When Al on Si's site next to S on O's site in alpha-quartz SiO2 (P3221) (charge +3, C1 symmetry, atom: the defect's S, with 2 O as neighbours) is calculated with DFT-r2SCAN (remark: the structure may be metastable in r2SCAN), the O–S–O valence angle is 98 degrees.